Relaxed structures from a DFT study of interstitial O near the interface of monoclinic ZrO2(001) on amorphous SiO2

They can include metastable forms and reference structures, such as a clean host or a free molecule. Learned potentials proposed many of the starting structures, and made any amorphous part.

A periodic cell (O179Si39Zr50, charge +2), relaxed in HSE06:
268
Lattice="11.5549 0 0 0.1303 11.6515 0 0 0 26.6745" pbc="T T T"
O 0.564 4.125 0.092
O 2.914 8.716 0.129
O 8.041 8.909 0.129
O 3.504 11.43 0.118
O 10.617 1.851 0.152
O 1.209 6.818 0.244
O 6.248 4.189 0.37
O 0.618 9.388 0.532
O 2.829 2.305 0.561
O 9.741 5.355 0.558
O 7.529 0.287 0.657
Zr 5.778 11.488 0.654
O 5.5 7.098 0.815
Zr 3.579 6.837 0.99
Zr 10.11 9.082 0.992
Zr 0.825 2.254 1.264
Zr 7.855 4.52 1.285
Zr 9.216 0.792 1.429
Zr 4.79 3.222 1.422
Zr 0.16 5.639 1.602
Zr 2.451 10.19 1.578
Zr 6.893 8.066 1.691
O 1.226 0.322 1.832
O 3.697 4.945 1.824
O 8.395 2.708 1.875
O 5.945 9.829 1.936
O 10.754 7.418 2.061
O 5.526 1.494 2.425
O 10.215 10.798 2.449
O 7.818 6.226 2.508
O 0.933 3.824 2.583
O 3.328 8.457 2.621
O 10.94 1.762 2.791
O 8.719 8.736 2.769
O 3.91 11.055 2.832
O 6.385 4.056 2.886
O 1.739 6.325 2.855
O 8.196 0.553 3.323
O 3.566 2.877 3.273
O 10.423 5.156 3.263
O 1.268 9.819 3.306
O 5.945 7.649 3.529
Zr 7.214 2.309 3.719
Zr 2.67 4.658 3.732
Zr 9.606 7.025 3.732
Zr 0.359 11.649 3.691
Zr 4.906 9.44 3.785
Zr 4.009 1.068 4.05
Zr 8.747 10.399 4.121
Zr 10.965 3.387 4.177
Zr 6.386 5.754 4.189
Zr 1.81 8.013 4.15
O 1.967 0.79 4.464
O 8.954 3.029 4.566
O 4.393 5.421 4.552
O 11.348 7.599 4.62
O 6.738 10.102 4.55
O 5.913 1.307 5.106
O 1.313 3.664 5.148
O 10.621 10.628 5.093
O 8.299 5.933 5.17
O 3.682 8.323 5.218
O 11.262 1.455 5.397
O 6.682 3.781 5.443
O 4.439 10.812 5.398
O 2.122 6.109 5.469
O 9.058 8.393 5.457
O 3.631 2.08 5.947
O 10.592 4.411 6.008
O 1.384 9.052 5.956
O 8.363 11.424 5.977
O 6.045 6.697 6.095
Zr 1.619 1.744 6.322
Zr 6.353 11.146 6.335
Zr 8.572 4.028 6.378
Zr 3.983 6.405 6.413
Zr 10.975 8.667 6.382
Zr 10.006 0.399 6.746
Zr 5.353 2.794 6.756
Zr 0.791 5.091 6.812
Zr 7.864 7.253 6.811
Zr 3.148 9.746 6.773
O 6.744 9.113 7.108
O 2.162 11.53 7.099
O 9.067 2.227 7.21
O 4.443 4.595 7.225
O 11.422 6.897 7.306
O 6.238 1.107 7.735
O 10.943 10.339 7.695
O 1.663 3.393 7.765
O 8.669 5.655 7.838
O 4.055 8.027 7.841
O 0.129 1.281 8.009
O 4.796 10.58 7.975
O 7.103 3.645 8.054
O 2.489 5.966 8.099
O 9.434 8.207 8.147
O 7.288 9.999 8.107
O 8.951 0.096 8.646
O 4.279 2.45 8.586
O 2.019 9.359 8.555
O 11.25 4.731 8.683
O 6.717 7.07 8.72
Zr 7.995 1.885 8.948
Zr 1.104 11.192 8.925
Zr 3.346 4.243 9.029
Zr 5.638 8.812 9.008
Zr 10.359 6.536 9.139
Zr 4.712 0.607 9.309
Zr 0.18 2.906 9.416
Zr 9.456 9.901 9.392
Zr 7.139 5.233 9.487
Zr 2.497 7.612 9.495
O 2.732 0.228 9.733
O 9.731 2.445 9.949
O 5.15 4.887 9.959
O 0.554 7.162 10.001
O 11.281 10.209 10.225
O 6.639 0.809 10.329
O 2.029 3.19 10.367
O 7.499 9.085 10.357
O 9.007 5.429 10.499
O 4.443 7.813 10.454
O 0.477 0.958 10.607
O 7.425 3.284 10.576
O 5.24 10.319 10.554
O 2.884 5.625 10.699
O 9.825 7.895 10.869
O 4.376 1.632 11.114
O 2.135 8.934 11.174
O 8.982 10.995 11.21
O 11.34 3.899 11.308
Zr 2.338 1.188 11.598
Zr 9.321 3.612 11.643
O 6.757 6.1 11.601
Zr 4.745 5.942 11.724
Zr 7.028 10.795 11.671
Zr 6.155 2.312 11.845
Zr 0.145 8.303 11.817
O 7.421 8.751 11.759
Zr 3.885 9.523 11.95
Zr 10.813 11.623 11.887
Zr 1.587 4.607 12.087
Zr 8.589 6.91 12.342
O 3.141 11.236 12.408
O 5.014 3.863 12.614
O 1.496 6.919 12.626
O 11.06 9.917 12.732
O 7.23 0.779 12.948
O 9.676 1.665 12.89
O 2.564 2.889 12.91
O 7.692 3.156 13.1
O 9.428 5.034 13.131
O 4.026 7.77 13.06
O 0.708 0.599 13.166
O 5.589 10.589 13.184
O 3.31 5.446 13.344
O 10.613 7.102 13.281
Si 4.002 3.068 13.647
O 4.769 1.57 13.675
Si 8.289 1.79 13.743
O 0.478 4.786 13.679
Si 2.739 6.938 13.659
Si 10.708 5.608 14.006
O 8.087 7.289 14.225
Si 5.065 0.042 14.328
O 1.595 9.879 14.289
Si 0.86 11.358 14.512
O 3.888 3.522 15.138
O 2.293 7.478 15.115
O 3.983 11.05 15.127
O 10.912 11.129 15.113
O 8.197 1.748 15.354
O 6.17 0.283 15.455
O 10.508 5.36 15.579
Si 1.609 8.876 15.587
O 9.057 9.273 15.599
O 1.583 0.397 15.712
Si 8.299 7.834 15.749
O 11.617 8.753 16.01
Si 10.456 9.899 16.088
Si 6.891 1.425 16.332
Si 2.944 11.192 16.348
O 6.858 7.982 16.438
O 5.983 2.766 16.523
Si 4.582 3.607 16.588
O 2.454 9.68 16.717
O 4.731 5.184 16.862
O 9.121 6.958 16.858
Si 10.332 5.91 17.096
O 3.447 0.323 17.586
O 3.5 2.973 17.584
O 0.135 6.636 17.584
O 10.332 10.443 17.579
O 4.648 7.758 17.661
O 7.204 0.782 17.771
Si 6.15 8.376 17.831
Si 4.2 6.227 17.997
O 6.372 9.964 17.968
O 10.067 4.771 18.25
O 2.613 6.141 18.194
Si 3.076 1.671 18.424
O 1.502 1.64 18.735
Si 1.167 6.474 18.819
Si 7.067 11.173 18.796
O 6.709 7.712 19.212
Si 10.127 10.723 19.151
O 4.969 5.745 19.328
O 8.524 10.808 19.418
O 10.775 0.431 19.514
O 3.991 1.711 19.73
Si 10.78 4.436 19.711
O 1.25 7.831 19.67
O 0.606 5.285 19.755
Si 0.374 1.49 19.894
O 11.158 2.898 19.975
O 10.809 9.533 20.014
O 5.99 11.491 19.954
Si 6.172 6.476 20.112
O 7.398 5.474 20.366
O 1.806 10.227 20.516
Si 0.698 9.035 20.567
Si 4.828 0.792 20.75
O 9.823 4.853 20.947
O 1.166 1.014 21.25
O 3.67 0.002 21.604
O 5.811 1.755 21.581
Si 8.361 5.018 21.582
O 5.521 6.874 21.553
Si 2.194 11.347 21.637
O 5.271 4.256 22.089
O 0.545 8.59 22.124
O 7.776 3.603 22.182
Si 6.271 3.03 22.433
Si 5.1 5.766 22.657
O 8.358 6.197 22.723
O 1.726 10.715 23.081
O 3.613 5.878 23.224
Si 0.775 9.433 23.483
O 6.078 5.928 23.938
O 6.093 2.502 23.967
Si 7.5 6.653 24.034
O 10.907 9.907 24.07
O 7.268 8.228 24.311
O 10.254 0.707 24.445
O 11.361 3.007 24.52
O 1.76 4.699 24.462
O 8.403 10.499 24.584
O 3.573 1.461 24.686
Si 3.271 5.197 24.656
O 1.376 8.503 24.671
O 10.847 5.539 24.856
Si 9.929 10.865 24.895
Si 4.856 2.456 24.98
O 4.199 3.921 25.054
Si 0.372 4.387 25.151
Si 11.218 1.631 25.304
O 8.267 6.072 25.347
Si 7.407 9.471 25.349
O 1.166 1.102 25.781
O 3.484 6.231 25.832
Si 9.795 6.249 25.848
O 6.069 10.256 25.789
Si 2.805 1.112 26.071
O 10.245 7.758 26.115
Si 1.416 8.298 26.266
O 5.282 1.853 26.45
O 10.065 10.853 26.522

A periodic cell (O179Si39Zr50, charge +1, net moment 1 μB), relaxed in HSE06:
268
Lattice="11.5549 0 0 0.1303 11.6515 0 0 0 26.6745" pbc="T T T"
O 10.618 1.856 0.132
O 0.553 4.132 0.08
O 2.909 8.718 0.12
O 8.034 8.918 0.124
O 3.505 11.432 0.106
O 1.197 6.822 0.233
O 6.235 4.195 0.351
O 2.818 2.31 0.538
O 0.614 9.396 0.52
O 7.529 0.299 0.631
O 9.746 5.364 0.561
Zr 5.778 11.502 0.657
O 5.479 7.098 0.836
Zr 3.557 6.838 1.007
Zr 10.103 9.093 0.988
Zr 0.819 2.271 1.25
Zr 7.84 4.535 1.27
Zr 9.209 0.812 1.414
Zr 4.787 3.226 1.413
Zr 0.149 5.657 1.601
Zr 2.458 10.191 1.568
Zr 6.881 8.075 1.69
O 1.231 0.333 1.804
O 8.401 2.729 1.847
O 3.677 4.937 1.801
O 5.934 9.839 1.922
O 10.748 7.438 2.052
O 5.517 1.487 2.391
O 10.211 10.809 2.424
O 7.808 6.237 2.488
O 0.921 3.842 2.567
O 3.328 8.466 2.612
O 10.942 1.777 2.771
O 1.744 6.344 2.833
O 8.711 8.753 2.751
O 3.904 11.057 2.83
O 6.376 4.056 2.868
O 8.202 0.577 3.294
O 3.565 2.882 3.26
O 10.421 5.189 3.26
O 1.264 9.83 3.282
O 5.961 7.677 3.542
Zr 0.249 0.014 3.658
Zr 7.215 2.324 3.723
Zr 2.665 4.668 3.722
Zr 9.587 7.057 3.743
Zr 4.905 9.45 3.792
Zr 4.02 1.076 4.037
Zr 8.759 10.419 4.103
Zr 10.954 3.421 4.16
Zr 6.378 5.758 4.187
Zr 1.797 8.025 4.152
O 1.967 0.8 4.447
O 4.374 5.441 4.51
O 6.747 10.146 4.518
O 8.952 3.055 4.553
O 11.33 7.634 4.616
O 5.896 1.352 5.061
O 1.31 3.681 5.13
O 8.28 6.001 5.148
O 10.64 10.681 5.063
O 3.663 8.344 5.197
O 11.272 1.496 5.365
O 6.687 3.81 5.427
O 2.106 6.128 5.445
O 9.053 8.473 5.431
O 4.456 10.817 5.408
O 3.619 2.084 5.929
O 1.372 9.078 5.949
O 8.382 11.506 5.923
O 10.583 4.437 5.982
O 6.004 6.63 6.087
Zr 1.636 1.76 6.318
Zr 8.563 4.098 6.375
Zr 3.966 6.415 6.412
Zr 10.952 8.689 6.399
Zr 6.374 11.064 6.356
Zr 10.054 0.479 6.653
Zr 5.34 2.8 6.722
Zr 0.795 5.099 6.8
Zr 7.753 7.404 6.809
Zr 3.134 9.749 6.773
O 6.699 9.146 7.108
O 2.147 11.549 7.082
O 9.025 2.262 7.217
O 4.382 4.581 7.18
O 11.438 6.903 7.277
O 6.243 1.137 7.69
O 10.873 10.409 7.687
O 1.647 3.382 7.751
O 8.625 5.708 7.811
O 4.003 8.043 7.806
O 0.072 1.29 7.987
O 7.046 3.727 8.037
O 4.846 10.624 7.992
O 2.467 5.958 8.087
O 9.46 8.186 8.09
O 8.138 10.805 8.177
O 1.992 9.382 8.541
O 8.792 0.123 8.65
O 4.293 2.47 8.577
O 11.219 4.713 8.639
O 6.689 7.104 8.711
Zr 1.076 11.202 8.919
Zr 7.851 2.081 8.968
Zr 3.333 4.25 9.025
Zr 5.677 8.878 8.986
Zr 10.328 6.503 9.1
Zr 4.71 0.629 9.32
Zr 0.133 2.906 9.417
Zr 7.134 5.323 9.503
Zr 2.487 7.62 9.483
Zr 9.48 9.683 9.537
O 2.7 0.267 9.696
O 9.653 2.429 9.918
O 5.123 4.958 9.915
O 7.444 9.445 9.903
O 0.519 7.143 9.986
O 6.622 0.902 10.279
O 1.994 3.205 10.349
O 11.349 10.192 10.253
O 9.011 5.423 10.45
O 4.417 7.819 10.421
O 0.439 0.982 10.6
O 7.35 3.372 10.594
O 5.2 10.315 10.574
O 2.844 5.635 10.693
O 9.774 7.985 10.776
O 4.325 1.627 11.112
O 2.11 8.892 11.159
O 9.017 11.009 11.168
O 11.302 3.891 11.288
Zr 2.308 1.204 11.582
Zr 9.264 3.655 11.648
O 6.732 6.216 11.592
Zr 4.72 5.961 11.693
Zr 7.104 10.518 11.709
Zr 0.136 8.302 11.791
Zr 6.142 2.208 11.852
Zr 3.865 9.532 11.935
Zr 10.81 11.613 11.896
Zr 1.547 4.615 12.08
O 3.025 11.215 12.351
O 5.016 3.874 12.546
Zr 8.442 7.088 12.539
O 7.63 8.856 12.529
O 1.458 6.922 12.65
O 11.045 9.888 12.737
O 7.231 0.674 12.932
O 9.674 1.628 12.878
O 2.552 2.904 12.902
O 4.007 7.757 13.037
O 7.658 3.072 13.08
O 5.47 10.604 13.15
O 0.669 0.595 13.214
O 9.402 4.957 13.163
O 10.539 7.088 13.24
O 3.288 5.434 13.327
O 4.787 1.608 13.643
Si 4.008 3.118 13.601
Si 2.727 6.929 13.649
Si 8.276 1.703 13.706
O 0.443 4.8 13.674
Si 10.651 5.599 13.999
Si 5.032 0.063 14.292
O 1.578 9.866 14.309
O 8.134 6.964 14.491
Si 0.805 11.326 14.536
O 3.929 3.554 15.105
O 2.318 7.463 15.12
O 10.854 11.046 15.111
O 3.896 11.186 15.092
O 8.188 1.686 15.324
O 6.124 0.257 15.447
O 10.498 5.396 15.595
Si 1.636 8.858 15.598
O 9.082 9.117 15.668
O 1.472 0.348 15.791
Si 8.326 7.691 15.914
O 0.104 8.718 16.07
Si 10.455 9.821 16.11
Si 6.885 1.39 16.3
Si 2.905 11.204 16.352
O 5.993 2.742 16.513
Si 4.601 3.595 16.564
O 6.878 7.906 16.559
O 2.515 9.659 16.705
O 4.756 5.165 16.89
Si 10.373 5.843 17.147
O 9.144 6.887 17.079
O 3.503 2.952 17.544
O 3.41 0.308 17.609
O 0.196 6.549 17.608
O 10.326 10.406 17.589
O 7.214 0.759 17.745
O 4.643 7.739 17.73
Si 6.14 8.37 17.903
Si 4.233 6.192 18.038
O 6.362 9.961 17.985
O 10.137 4.678 18.284
O 2.655 6.078 18.272
Si 3.074 1.677 18.419
O 1.505 1.681 18.756
Si 7.078 11.173 18.788
Si 1.201 6.423 18.863
Si 10.135 10.708 19.152
O 6.694 7.757 19.308
O 5.026 5.715 19.358
O 8.532 10.81 19.424
O 10.797 0.414 19.504
O 3.999 1.724 19.722
O 1.255 7.802 19.681
Si 10.811 4.4 19.768
O 0.635 5.252 19.823
Si 0.387 1.471 19.914
O 6.01 11.51 19.949
O 10.82 9.525 20.025
O 11.164 2.865 20.073
Si 6.19 6.482 20.161
O 7.431 5.498 20.404
O 1.829 10.195 20.514
Si 0.708 9.014 20.568
Si 4.838 0.801 20.738
O 9.842 4.849 20.986
O 1.184 0.976 21.257
O 5.813 1.763 21.58
Si 8.38 5.019 21.617
O 5.521 6.874 21.593
Si 2.219 11.316 21.633
O 3.821 11.641 21.587
O 5.272 4.258 22.098
O 0.552 8.573 22.125
O 7.78 3.603 22.198
Si 6.272 3.032 22.439
Si 5.096 5.759 22.684
O 8.367 6.188 22.768
O 1.757 10.687 23.078
O 3.605 5.883 23.233
Si 0.782 9.422 23.479
O 6.089 2.503 23.97
O 6.075 5.91 23.964
O 10.917 9.918 24.05
Si 7.489 6.648 24.064
O 7.25 8.224 24.318
O 10.246 0.711 24.426
O 11.359 3.009 24.504
O 1.741 4.718 24.454
O 8.407 10.486 24.563
O 3.568 1.457 24.672
Si 3.254 5.203 24.665
O 1.372 8.491 24.666
O 10.819 5.535 24.846
Si 9.929 10.866 24.879
Si 4.844 2.457 24.974
O 4.18 3.919 25.038
Si 0.355 4.392 25.143
Si 11.216 1.63 25.286
Si 7.401 9.479 25.346
O 8.248 6.077 25.385
O 1.162 1.092 25.75
O 3.477 6.232 25.839
O 6.068 10.272 25.775
Si 9.789 6.257 25.855
Si 2.797 1.11 26.057
O 10.238 7.768 26.099
Si 1.41 8.302 26.263
O 5.272 1.858 26.44
O 10.066 10.857 26.501

A periodic cell (O179Si39Zr50, charge +1, net moment 1 μB), relaxed in HSE06:
268
Lattice="11.5549 0 0 0.1303 11.6515 0 0 0 26.6745" pbc="T T T"
O 10.61 1.857 0.141
O 0.553 4.128 0.089
O 2.902 8.718 0.13
O 8.029 8.914 0.127
O 3.496 11.431 0.106
O 1.195 6.818 0.238
O 6.234 4.192 0.359
O 2.814 2.308 0.549
O 0.605 9.391 0.528
O 7.517 0.298 0.626
O 9.737 5.36 0.562
Zr 5.766 11.495 0.658
O 5.485 7.092 0.829
Zr 3.562 6.838 1.006
Zr 10.098 9.086 0.995
Zr 0.812 2.259 1.265
Zr 7.839 4.53 1.278
Zr 9.2 0.801 1.413
Zr 4.781 3.225 1.42
Zr 0.151 5.643 1.61
Zr 2.443 10.194 1.579
Zr 6.882 8.068 1.697
O 1.219 0.327 1.82
O 3.681 4.942 1.813
O 8.391 2.722 1.855
O 5.928 9.828 1.917
O 10.745 7.424 2.053
O 5.512 1.492 2.404
O 10.203 10.804 2.43
O 7.808 6.228 2.505
O 0.924 3.827 2.58
O 3.322 8.46 2.62
O 10.93 1.766 2.782
O 1.739 6.332 2.846
O 8.712 8.74 2.757
O 3.902 11.061 2.817
O 6.374 4.055 2.877
O 8.182 0.566 3.278
O 3.56 2.885 3.267
O 10.422 5.168 3.266
O 1.262 9.827 3.3
O 5.948 7.662 3.538
Zr 0.223 0.007 3.691
Zr 7.212 2.319 3.717
Zr 2.661 4.666 3.739
Zr 9.598 7.037 3.74
Zr 4.896 9.448 3.784
Zr 3.994 1.076 4.045
Zr 8.746 10.42 4.103
Zr 10.959 3.391 4.183
Zr 6.377 5.753 4.196
Zr 1.803 8.02 4.162
O 1.957 0.798 4.452
O 4.383 5.433 4.534
O 6.732 10.138 4.501
O 8.947 3.033 4.557
O 11.338 7.614 4.612
O 5.895 1.331 5.081
O 1.31 3.675 5.143
O 10.615 10.641 5.071
O 8.298 5.948 5.164
O 3.682 8.331 5.215
O 11.258 1.467 5.388
O 6.68 3.791 5.436
O 4.425 10.823 5.382
O 2.115 6.12 5.462
O 9.048 8.415 5.452
O 3.62 2.078 5.943
O 8.356 11.498 5.899
O 10.585 4.412 6.003
O 1.382 9.052 5.955
O 6.038 6.66 6.096
Zr 1.611 1.742 6.331
Zr 6.342 11.163 6.294
Zr 8.564 4.032 6.388
Zr 3.975 6.418 6.424
Zr 10.967 8.676 6.395
Zr 9.986 0.409 6.737
Zr 5.343 2.802 6.756
Zr 0.784 5.098 6.817
Zr 7.855 7.265 6.808
Zr 3.152 9.745 6.789
O 6.621 9.055 7.004
O 2.154 11.532 7.09
O 9.064 2.243 7.214
O 4.421 4.595 7.208
O 11.417 6.899 7.294
O 6.224 1.112 7.714
O 10.936 10.358 7.664
O 1.653 3.392 7.758
O 8.661 5.653 7.829
O 4.043 8.025 7.841
O 7.297 10.005 7.858
O 0.115 1.285 8.003
O 7.088 3.647 8.049
O 4.798 10.589 7.977
O 2.478 5.965 8.091
O 9.437 8.203 8.132
O 2.005 9.365 8.546
O 8.894 0.085 8.595
O 4.277 2.461 8.584
O 11.242 4.735 8.677
O 6.736 7.084 8.713
Zr 1.076 11.188 8.923
Zr 7.971 1.885 8.957
Zr 3.338 4.247 9.028
Zr 5.711 8.86 9.023
Zr 10.345 6.546 9.147
Zr 4.705 0.607 9.311
Zr 0.16 2.91 9.416
Zr 9.374 9.905 9.401
Zr 7.142 5.244 9.488
Zr 2.512 7.623 9.488
O 2.712 0.237 9.718
O 9.715 2.44 9.945
O 5.143 4.921 9.931
O 0.549 7.163 9.983
O 7.489 9.28 10.179
O 11.252 10.207 10.208
O 6.621 0.814 10.318
O 2.015 3.202 10.359
O 4.454 7.828 10.442
O 9.002 5.419 10.493
O 0.464 0.965 10.602
O 7.403 3.289 10.579
O 5.204 10.332 10.558
O 2.876 5.634 10.691
O 9.805 7.886 10.865
O 4.348 1.633 11.108
O 2.121 8.928 11.157
O 8.988 11.062 11.191
O 11.33 3.899 11.308
Zr 2.325 1.196 11.587
Zr 9.297 3.614 11.647
O 6.752 6.145 11.584
Zr 4.745 5.955 11.702
Zr 7.059 10.651 11.674
Zr 6.156 2.246 11.84
Zr 0.123 8.299 11.794
Zr 3.867 9.534 11.94
Zr 10.806 11.619 11.873
Zr 1.571 4.615 12.079
Zr 8.557 6.946 12.396
O 7.541 8.78 12.371
O 3.087 11.234 12.395
O 5.022 3.867 12.568
O 1.483 6.915 12.615
O 11.063 9.911 12.724
O 9.678 1.66 12.889
O 2.561 2.901 12.904
O 7.231 0.729 12.953
O 4.012 7.775 13.048
O 7.673 3.12 13.093
O 9.431 4.998 13.145
O 0.684 0.604 13.186
O 5.529 10.601 13.163
O 3.309 5.445 13.33
O 10.601 7.095 13.285
Si 4.011 3.098 13.613
Si 2.731 6.935 13.64
O 4.777 1.591 13.658
Si 8.281 1.752 13.726
O 0.479 4.792 13.689
Si 10.696 5.599 14.009
Si 5.048 0.056 14.305
O 1.581 9.872 14.294
O 8.127 7.105 14.352
Si 0.825 11.342 14.512
O 3.92 3.544 15.113
O 2.293 7.465 15.106
O 3.943 11.112 15.109
O 10.878 11.085 15.108
O 8.192 1.722 15.343
O 6.142 0.272 15.453
O 10.506 5.364 15.594
Si 1.615 8.863 15.582
O 9.062 9.193 15.635
O 1.522 0.368 15.745
Si 8.315 7.752 15.82
O 11.632 8.732 16.038
Si 10.451 9.858 16.093
Si 6.888 1.407 16.315
Si 2.919 11.191 16.34
O 5.987 2.751 16.527
O 6.869 7.933 16.493
Si 4.59 3.597 16.571
O 2.48 9.661 16.704
O 4.742 5.169 16.883
O 9.132 6.92 16.969
Si 10.351 5.872 17.123
O 3.418 0.306 17.595
O 3.492 2.955 17.551
O 0.162 6.591 17.604
O 10.329 10.425 17.581
O 4.647 7.743 17.695
O 7.211 0.766 17.757
Si 6.149 8.365 17.861
Si 4.215 6.206 18.019
O 6.371 9.955 17.974
O 2.632 6.107 18.238
O 10.099 4.723 18.273
Si 3.069 1.667 18.412
O 1.498 1.659 18.744
Si 1.182 6.445 18.846
Si 7.073 11.168 18.788
Si 10.13 10.711 19.147
O 4.993 5.728 19.348
O 6.703 7.729 19.257
O 8.527 10.804 19.421
O 10.784 0.418 19.512
O 3.992 1.714 19.716
Si 10.793 4.416 19.744
O 1.254 7.81 19.685
O 0.619 5.264 19.795
Si 0.378 1.477 19.904
O 5.998 11.497 19.947
O 11.156 2.878 20.027
O 10.814 9.524 20.015
Si 6.179 6.477 20.137
O 7.412 5.484 20.387
O 1.815 10.21 20.515
Si 0.701 9.022 20.569
Si 4.831 0.796 20.736
O 9.83 4.847 20.973
O 1.174 0.994 21.253
O 5.808 1.763 21.569
Si 8.366 5.018 21.604
O 5.52 6.875 21.573
Si 2.206 11.33 21.634
O 3.81 11.648 21.59
O 5.264 4.259 22.091
O 0.545 8.584 22.127
O 7.77 3.603 22.193
Si 6.262 3.032 22.434
Si 5.093 5.764 22.671
O 8.359 6.193 22.747
O 1.743 10.7 23.079
O 3.605 5.886 23.229
Si 0.776 9.43 23.485
O 6.077 2.499 23.963
O 6.073 5.917 23.95
Si 7.49 6.651 24.052
O 10.909 9.92 24.056
O 7.252 8.226 24.316
O 10.24 0.713 24.436
O 11.359 3.01 24.513
O 1.744 4.715 24.46
O 8.401 10.488 24.571
O 3.557 1.465 24.677
Si 3.256 5.207 24.663
O 1.368 8.499 24.672
O 10.826 5.536 24.853
Si 9.922 10.867 24.887
Si 4.838 2.458 24.976
O 4.184 3.925 25.039
Si 0.359 4.391 25.152
Si 11.211 1.633 25.296
O 8.253 6.073 25.367
Si 7.396 9.476 25.351
O 1.155 1.092 25.763
O 3.477 6.237 25.837
O 6.06 10.266 25.777
Si 9.788 6.254 25.855
Si 2.792 1.112 26.064
O 10.233 7.765 26.104
Si 1.406 8.299 26.27
O 5.265 1.859 26.442
O 10.058 10.855 26.51
